r²SCAN gives ZnP in Pbca an elastic shear modulus of 55 GPa and a Young modulus of 136 GPa.